DFT results

BiCr3(BO3)4 in R32
functional: r²SCAN+U and HSE06
high-frequency dielectric constant: 4.09
ε_ion: 7.69
n: 2.02
birefringence: 0.094
electronic zero-frequency reflectivity R(0): 0.114
electronic polarizability: 23.9 Å³ per formula unit